Calculated properties

formula, case, method, remark, polar metal displacement u_armchair at s = 0.85 Å [Å], polar metal displacement u_armchair at s = 1.02 Å [Å], polar metal displacement u_armchair at s = 1.14 Å [Å]
"an SnS-type monolayer of PbGeSe2 (Ge and Se above, Pb and Se below)", "uniform polarization reversal at fixed lattice, s is the path length over all atoms", r²SCAN+rVV10, not checked against measurements, -0.22, -0.31, -0.38